crystal	space group	system	method	κ_L along c at 600 K (r2SCAN-BTE) [W m-1 K-1]
Sr2AlNbO6	Fm-3m	temperature: 600	DFT (r2SCAN)	4.51
tetragonal Be₃SiP₂Se₂	#115	temperature: 600, grain: 20	DFT (r2SCAN)	18.29